compound & system & functional & remark & thermochemical threshold energy at 0 K [eV] \\
\hline
the gas-phase dissociative electron attachment e⁻ + HfCp2Br → HfCp2 + Br⁻ & - & r²SCAN-D4//ωB97X-D3(BJ) & not checked against measurements; a ground state's spin is unsure & 1.46 \\
gas-phase reaction e + MoH₂Cl₃ → MoHCl₃ + H⁺ + 2e & - & ωB97M-V//ωB97X-D3(BJ) & not checked against measurements & 15.32 \\
gas-phase dissociative ionization e⁻ + SnH(NMe2) → Sn(NMe2)⁺ + H + 2 e⁻ & - & r²SCAN-D4//ωB97X-D3(BJ) & not checked against measurements & 9.05 \\
gas-phase dissociative electron attachment e⁻ + Sb(vinyl)2 → Sb(vinyl)⁻ + C2H3 & - & ωB97M-V//ωB97X-D3(BJ) & not checked against measurements & 1.55 \\
gas-phase reaction e + BH₂(AsH₃) → BH(AsH₃) + H⁺ + 2e & - & PBE0-D3(BJ)//ωB97X-D3(BJ) & not checked against measurements; a ground state's spin is unsure; a species has a lower, rearranged form; the neutral has a lower form & 17.77 \\
O atom elimination from WO₂Br upon gas-phase electron capture to leave the WOBr⁻ anion & - & B2GP-PLYP-D3(BJ)//ωB97X-D3(BJ) & not checked against measurements; a ground state's spin is unsure & 5.44 \\
gas-phase ion-pair dissociation e⁻ + CoH(CO)₂ → Co(CO)₂⁺ + H⁻ + e⁻ & - & PBE0-D3(BJ)//ωB97X-D3(BJ) & not checked against measurements & 8.43 \\
the gas-phase dissociative ionization e⁻ + AsH2Me → AsHMe⁺ + H + 2 e⁻ & - & CCSD(T)//ωB97X-D3(BJ) & not checked against measurements & 11.59 \\
dissociative ionization of gaseous Al(PH₃) to Al + PH₃⁺ + 2 e⁻ by electron impact & - & PBE0-D3(BJ)//ωB97X-D3(BJ) & not checked against measurements & 10.17 \\
gas-phase dissociative ionization e⁻ + GaBr3(py) → GaBr3⁺ + pyridine + 2 e⁻ & py: pyridine & B2GP-PLYP-D3(BJ)//ωB97X-D3(BJ) & not checked against measurements & 11.85 \\
the gas-phase ion-pair formation e⁻ + CF2BrI → CFBrI⁺ + F⁻ + e⁻ & - & B2GP-PLYP-D3(BJ)//ωB97X-D3(BJ) & not checked against measurements & 9.09 \\
the gas-phase dissociative electron attachment e⁻ + C2F5CH2OH → CF3CF2CH2O + H⁻ & parent molecule: 2,2,3,3,3-pentafluoro-1-propanol & ωB97M-V//ωB97X-D3(BJ) & not checked against measurements & 3.71 \\
gas-phase ion-pair formation e⁻ + MoO2Cl2(py) → MoO2Cl(py)⁺ + Cl⁻ + e⁻ & py: pyridine & ωB97M-V//ωB97X-D3(BJ) & not checked against measurements & 6.60 \\
Br atom elimination from ReBr₅ upon gas-phase electron capture to leave the ReBr₄⁻ anion & - & r²SCAN-D4//ωB97X-D3(BJ) & not checked against measurements & -0.95 \\
gas-phase dissociative electron attachment e⁻ + PdMe2 → PdMe⁻ + CH3 & - & B2GP-PLYP-D3(BJ)//ωB97X-D3(BJ) & not checked against measurements & 0.99 \\
gas-phase dissociative ionization e⁻ + Mo(C4H6)(CO)2 → Mo(CO)2 + 1,3-C4H6⁺ + 2 e⁻ & ligand: butadiene & PBE0-D3(BJ)//ωB97X-D3(BJ) & not checked against measurements; a ground state's spin is unsure & 11.72 \\